Calculated properties

With r2SCAN+rVV10, we obtain for Ge₃SiTe₅ [No. 147] a mass density of 5.69 g/cm^3, a signed distance to the hull of all other phases (positive above) of 6 meV/atom, an E_coh per atom of 3.35 eV per atom and a DOS at the Fermi level of 0.18 per eV per atom.
Calculations on AlN₆Ta₃ [No. 8] with DFT (r2SCAN) yield a mass density of 7.94 g/cm^3, a signed distance to the hull of all other phases (positive above) of 118 meV/atom and an E_coh per atom of 6.85 eV per atom.
Calculations on CuFeHoO₅Sr [No. 99] with r2SCAN+U yield a modulus of elasticity in shear of 67 GPa and a Young's modulus (Y) of 172 GPa.
Calculations on BiO₅Ru₂ [No. 123] with r2SCAN+rVV10 yield a mass density of 8.49 g/cm^3, a signed distance to the hull of all other phases (positive above) of 302 meV/atom, an E_coh per atom of 4.70 eV per atom and a DOS at the Fermi level of 0.29 per eV per atom.